{"compound": "Rb4AgI5", "space_group": "Immm", "method": "PBEsol", "mass per unit volume [g/cc]": 4.199, "average distance from each atom to its closest neighbor [angstrom]": 3.388, "unit-cell parameter a [angstrom]": 4.730, "b-axis length [angstrom]": 7.121, "cell parameter along the c axis [angstrom]": 25.46, "mean distance between the silver site and the 6 closest atoms [angstrom]": 3.223}
{"compound": "In₂Sc₃BN₆", "space_group": "Pm", "method": "r2SCAN", "mass per unit volume [g/cc]": 5.424, "average distance from each atom to its closest neighbor [angstrom]": 1.974, "unit-cell parameter a [angstrom]": 5.723, "b-axis length [angstrom]": 3.133, "cell parameter along the c axis [angstrom]": 7.864, "lattice angle β of the conventional cell [deg]": 94.22}
{"compound": "MnFe₄Pt₃Pd₄", "space_group": "Pmmm", "method": "r2SCAN", "remark": "not the ground state", "mass per unit volume [g/cc]": 12.50, "average distance from each atom to its closest neighbor [angstrom]": 2.657, "unit-cell parameter a [angstrom]": 3.734, "b-axis length [angstrom]": 3.954, "cell parameter along the c axis [angstrom]": 11.60, "mean distance between the palladium site and the 12 closest atoms [angstrom]": 2.728}
{"compound": "TaCoSi", "space_group": "F-43m", "method": "r2SCAN", "mass per unit volume [g/cc]": 10.17, "average distance from each atom to its closest neighbor [angstrom]": 2.422, "unit-cell parameter a [angstrom]": 5.593, "mean distance between the tantalum site and the 4 closest atoms [angstrom]": 2.422}
{"compound": "Heusler MnCo₂Sb", "method": "PBEsol", "mass per unit volume [g/cc]": 9.379, "average distance from each atom to its closest neighbor [angstrom]": 2.568, "unit-cell parameter a [angstrom]": 5.931, "mean distance between the cobalt site and the 12 closest atoms [angstrom]": 2.701}
{"compound": "HfZrSi₂As₂", "space_group": "P4mm", "method": "r2SCAN", "mass per unit volume [g/cc]": 7.355, "average distance from each atom to its closest neighbor [angstrom]": 2.667, "unit-cell parameter a [angstrom]": 3.601, "cell parameter along the c axis [angstrom]": 8.285, "mean distance between the silicon site and the 8 closest atoms [angstrom]": 2.691}
{"compound": "CuCoSe₂", "space_group": "P4̄m2", "method": "rVV10", "remark": "not the ground state", "mass per unit volume [g/cc]": 5.924, "average distance from each atom to its closest neighbor [angstrom]": 2.419, "unit-cell parameter a [angstrom]": 3.815, "cell parameter along the c axis [angstrom]": 5.400, "mean distance between the copper site and the 8 closest atoms [angstrom]": 2.558}
{"compound": "Pd₇Hg", "space_group": "Fm3̄m", "method": "r2SCAN", "mass per unit volume [g/cc]": 12.57, "average distance from each atom to its closest neighbor [angstrom]": 2.806, "unit-cell parameter a [angstrom]": 7.935, "mean distance between the mercury site and the 12 closest atoms [angstrom]": 2.806}
{"compound": "CaCu₂In", "space_group": "R3̄m", "method": "r2SCAN", "mass per unit volume [g/cc]": 5.574, "average distance from each atom to its closest neighbor [angstrom]": 2.663, "unit-cell parameter a [angstrom]": 4.444, "cell parameter along the c axis [angstrom]": 14.74, "mean distance between the indium site and the 6 closest atoms [angstrom]": 2.597}
{"compound": "SbOCl₃", "space_group": "C2/m", "method": "r2SCAN+D3(BJ)", "mass per unit volume [g/cc]": 3.558, "average distance from each atom to its closest neighbor [angstrom]": 2.205, "unit-cell parameter a [angstrom]": 12.56, "b-axis length [angstrom]": 3.783, "cell parameter along the c axis [angstrom]": 10.93, "lattice angle β of the conventional cell [deg]": 118.7}
{"compound": "Lu2InGa2N5", "space_group": "I4mm", "method": "r2SCAN", "mass per unit volume [g/cc]": 9.401, "average distance from each atom to its closest neighbor [angstrom]": 2.099, "unit-cell parameter a [angstrom]": 3.290, "cell parameter along the c axis [angstrom]": 22.01, "mean distance between the lutetium site and the 6 closest atoms [angstrom]": 2.332}
{"compound": "LiTaS₃", "space_group": "Pnma", "method": "PBEsol", "mass per unit volume [g/cc]": 5.182, "average distance from each atom to its closest neighbor [angstrom]": 2.354, "unit-cell parameter a [angstrom]": 6.007, "b-axis length [angstrom]": 10.92, "cell parameter along the c axis [angstrom]": 5.550, "mean first-shell distance ⟨R⟩ for the S site [angstrom]": 2.442}
{"compound": "NaLi₃O₄", "space_group": "P1̄", "system": "P1̄ configuration, 44% heteroatomic pairs", "method": "PBEsol", "remark": "doubtful: the cells may differ in a second way, such as a distortion that only some of them made, so their differences needn't come from the stated change", "mass per unit volume [g/cc]": 2.213, "average distance from each atom to its closest neighbor [angstrom]": 1.762}
{"compound": "LuCuBi₂", "space_group": "P4/nmm", "method": "r2SCAN", "mass per unit volume [g/cc]": 11.42, "average distance from each atom to its closest neighbor [angstrom]": 2.961, "unit-cell parameter a [angstrom]": 4.478, "cell parameter along the c axis [angstrom]": 9.522, "mean first-shell distance ⟨R⟩ for the Bi site [angstrom]": 3.092}
{"compound": "Ag₃AlB₈", "space_group": "P6/mmm", "method": "r2SCAN", "mass per unit volume [g/cc]": 6.016, "average distance from each atom to its closest neighbor [angstrom]": 2.025, "unit-cell parameter a [angstrom]": 3.018, "cell parameter along the c axis [angstrom]": 15.29, "mean distance between the silver site and the 12 closest atoms [angstrom]": 2.683}
{"compound": "Sn₂STe", "space_group": "P4/mmm", "method": "r2SCAN+rVV10", "mass per unit volume [g/cc]": 5.827, "average distance from each atom to its closest neighbor [angstrom]": 3.041, "unit-cell parameter a [angstrom]": 4.301, "cell parameter along the c axis [angstrom]": 6.118, "shortest Sn–X distance (X any atom) [angstrom]": 3.041}
{"compound": "C₆H₁₂S₂", "space_group": "P1̄", "method": "r2SCAN+D3(BJ)", "mass per unit volume [g/cc]": 1.243, "average distance from each atom to its closest neighbor [angstrom]": 1.171, "unit-cell parameter a [angstrom]": 4.466, "b-axis length [angstrom]": 9.442, "cell parameter along the c axis [angstrom]": 10.29, "mean first-shell distance ⟨R⟩ for the S site [angstrom]": 1.725}
{"compound": "V7Zn", "space_group": "I4/mmm", "method": "r2SCAN", "mass per unit volume [g/cc]": 6.570, "average distance from each atom to its closest neighbor [angstrom]": 2.543, "unit-cell parameter a [angstrom]": 4.217, "cell parameter along the c axis [angstrom]": 11.99, "mean distance between the zinc site and the 8 closest atoms [angstrom]": 2.622}
{"compound": "MgSb₄O₈", "space_group": "P1̄", "method": "HSE06", "mass per unit volume [g/cc]": 5.675, "average distance from each atom to its closest neighbor [angstrom]": 2.035, "unit-cell parameter a [angstrom]": 6.040, "b-axis length [angstrom]": 6.041, "cell parameter along the c axis [angstrom]": 6.478, "mean distance between the antimony site and the 6 closest atoms [angstrom]": 2.281}
{"compound": "WC", "space_group": "P6₃/mmc", "method": "r2SCAN", "mass per unit volume [g/cc]": 15.44, "average distance from each atom to its closest neighbor [angstrom]": 2.210, "unit-cell parameter a [angstrom]": 2.912, "cell parameter along the c axis [angstrom]": 5.738, "shortest W–X distance (X any atom) [angstrom]": 2.210, "lab value": "WC (P-6m2): density 15.7 g/cm³ (pore-free)"}
{"compound": "CaSn₄Se₅", "space_group": "R3̄m", "method": "r2SCAN", "mass per unit volume [g/cc]": 5.523, "average distance from each atom to its closest neighbor [angstrom]": 3.003, "unit-cell parameter a [angstrom]": 4.256, "cell parameter along the c axis [angstrom]": 52.31, "mean distance between the calcium site and the 6 closest atoms [angstrom]": 2.984}
{"compound": "Mg₂Ge₂P₃As", "space_group": "Pm", "system": "P1 configuration, 58% heteroatomic pairs", "method": "r2SCAN", "mass per unit volume [g/cc]": 3.277, "average distance from each atom to its closest neighbor [angstrom]": 2.372, "unit-cell parameter a [angstrom]": 6.853, "b-axis length [angstrom]": 8.117, "cell parameter along the c axis [angstrom]": 6.891, "lattice angle β of the conventional cell [deg]": 107.0}
{"compound": "InAuSn", "space_group": "I4/mmm", "method": "r2SCAN", "mass per unit volume [g/cc]": 10.23, "average distance from each atom to its closest neighbor [angstrom]": 2.847, "unit-cell parameter a [angstrom]": 4.183, "cell parameter along the c axis [angstrom]": 15.97, "mean distance between the indium site and the 12 closest atoms [angstrom]": 3.213}
{"compound": "Pt₇Ni₂", "space_group": "P3̄1m", "system": "ferromagnetic (112̄0) sheets with alternating magnetization", "method": "PBEsol", "mass per unit volume [g/cc]": 19.33, "average distance from each atom to its closest neighbor [angstrom]": 2.648}
{"compound": "Al₂B₂NAs₃", "space_group": "Amm2", "method": "r2SCAN", "mass per unit volume [g/cc]": 4.235, "average distance from each atom to its closest neighbor [angstrom]": 1.992, "unit-cell parameter a [angstrom]": 3.448, "b-axis length [angstrom]": 7.000, "cell parameter along the c axis [angstrom]": 10.21, "mean first-shell distance ⟨R⟩ for the Al site [angstrom]": 1.908}
{"compound": "Mn3FePb2F12", "space_group": "C2", "method": "r2SCAN", "mass per unit volume [g/cc]": 5.202, "average distance from each atom to its closest neighbor [angstrom]": 2.129, "unit-cell parameter a [angstrom]": 11.79, "b-axis length [angstrom]": 9.524, "cell parameter along the c axis [angstrom]": 5.555, "lattice angle β of the conventional cell [deg]": 118.0}
{"compound": "CaSnS₂", "space_group": "P4/nmm", "system": "Pmn2₁ symmetry before optimization", "method": "PBEsol", "mass per unit volume [g/cc]": 3.975, "average distance from each atom to its closest neighbor [angstrom]": 2.816, "unit-cell parameter a [angstrom]": 4.029, "cell parameter along the c axis [angstrom]": 11.47, "shortest Sn–X distance (X any atom) [angstrom]": 2.846}
{"compound": "CsLaTa₂O₆", "space_group": "Fm3̄m", "method": "r2SCAN", "mass per unit volume [g/cc]": 8.898, "average distance from each atom to its closest neighbor [angstrom]": 2.211, "unit-cell parameter a [angstrom]": 8.167, "mean distance between the cesium site and the 12 closest atoms [angstrom]": 2.887}
{"compound": "RbNaSc₂S₄", "space_group": "P6̄m2", "method": "HSE06", "mass per unit volume [g/cc]": 3.042, "average distance from each atom to its closest neighbor [angstrom]": 2.725, "unit-cell parameter a [angstrom]": 3.797, "cell parameter along the c axis [angstrom]": 14.28, "mean distance between the sodium site and the 6 closest atoms [angstrom]": 2.912}
{"compound": "C₁₄H₄Se₁₂", "space_group": "P1̄", "method": "r2SCAN+D3(BJ)", "mass per unit volume [g/cc]": 3.601, "average distance from each atom to its closest neighbor [angstrom]": 1.494, "unit-cell parameter a [angstrom]": 6.444, "b-axis length [angstrom]": 6.581, "cell parameter along the c axis [angstrom]": 12.88, "mean distance between the selenium site and the 2 closest atoms [angstrom]": 1.901}
{"compound": "perovskite-type Mn₄C", "space_group": "Pm3̄m", "system": "under uniaxial strain of +3.6% in the [001] direction", "method": "PBEsol", "remark": "doubtful", "mass per unit volume [g/cc]": 7.266, "average distance from each atom to its closest neighbor [angstrom]": 2.022, "shortest C–neighbor distance in the first coordination shell [angstrom]": 1.853, "distance from C to its farthest first-shell neighbor [angstrom]": 1.927, "mean transverse strain ε_trans [%]": -0.373}
{"compound": "ZnAl₄P₄S", "space_group": "R3m", "method": "HSE06", "mass per unit volume [g/cc]": 2.677, "average distance from each atom to its closest neighbor [angstrom]": 2.340, "unit-cell parameter a [angstrom]": 3.867, "cell parameter along the c axis [angstrom]": 47.31, "mean distance between the phosphorus site and the 4 closest atoms [angstrom]": 2.365}